Computed values

Crystal & Symmetry & Case & Method & Remark & Result \\
\hline
β-silicon nitride & P6₃/m, #176 & hafnium–silicon complex (HfSi–SiN), charge 0, spin 1/2, on the N site with 3 Si at a mean 1.74 Å, about C1 symmetry, nucleus: Si with 4 N at 1.71 to 1.73 Å, 5.14 Å from the atom with the most spin & PBEsol on HSE06 geometries & - & integrated spin magnetization in the atom's Voronoi volume 0.004 electrons \\
Nb (niobium) & Im3̄m, #229 & substitutional Al on the Nb site at the 1/2⟨111⟩ edge dislocation, b = 1/2⟨111⟩, line direction ⟨112⟩, slip plane (110), defect spacing of 8.0 Å along the line & GGA-PBEsol & the same calculation in r2SCAN missed its lab check in other metals & binding energy to the dislocation (positive = attractive) 0.28 eV \\
Sc,P-codoped polar orthorhombic HfO₂ (Pca2₁) with 3.12% Sc and 3.12% P on the cation sites & - & stress-free, one Hf₃₀ScPO₆₄ SQS, monodomain, 1 = long axis, 3 = polarization direction with fluorite as the nonpolar reference & r²SCAN+rVV10 & not checked against measurements & elastic modulus C11 365 GPa; elastic modulus C22 383 GPa; elastic modulus C33 380 GPa; elastic modulus C23 134 GPa; elastic modulus C13 114 GPa; elastic modulus C12 141 GPa \\
gaseous LuMe2 & - & name: dimethyllutetium & binary-encounter-Bethe (BEB) theory on G0W0 levels//ωB97X-D3(BJ) & not checked against measurements & peak electron-impact total ionization cross section (TICS) 12.5 Å²; incident electron energy at maximum ionization cross section 69 eV \\
H₂O(ads) on F-precovered Mo(321) with an F areal density of 10.8 × 10^14 cm⁻² & - & A = 1.11 nm² & r²SCAN+rVV10//rev-vdW-DF2 & the same calculation in rev-vdW-DF2 missed its lab check on clean surfaces; it binds differently on the clean surface & shift in adsorption energy vs. the clean surface (positive if weaker) 0.39 eV \\
reaction Ru(dmpd)* → Ru* + dmpd* on Ru(10-15) precovered with 13.3 O per nm² & - & 1.35 nm² cell, dmpd: 2,4-dimethylpentadienyl & RPBE//rev-vdW-DF2 & the surface itself rearranges; the layer rearranges into a higher form than its reference, and a lower one may exist; the search may have missed a lower arrangement of the layer; only an estimate, as no saddle converged & activation energy from the adsorbed reactant 2.68 eV \\
hydroxylated α-Al2O3(0001), with 15.3 bridging OH per nm² & - & reaction O-H* + FeCp2 → O-Fe(C5H5)* + CpH (first ligand exchange), 1.37 nm² cell & RPBE//r²SCAN+rVV10 & r2SCAN+rVV10 missed its lab check on barriers; a spin crossing wasn't calculated; its electronic state is in doubt & Ea from the adsorbed state 4.28 eV; apparent barrier referenced to separated reactants 4.50 eV; Eb,rev referenced to the adsorbed products 1.89 eV; energetic span of the reaction path, desorption included (largest rise from any state to a later one) 4.50 eV \\
W(CH₃)₆ on Si-terminated tetragonal WSi₂(112) with 6.4 preadsorbed Cl atoms per nm² & - & A = 1.24 nm² & RPBE//rev-vdW-DF2 & the layer has a lower arrangement that the search missed; may include a further rebuilding of the surface; a rough estimate, and no saddle; the path's top lies elsewhere & energy cost of forcing the molecule through the layer, with respect to the gas 4.53 eV \\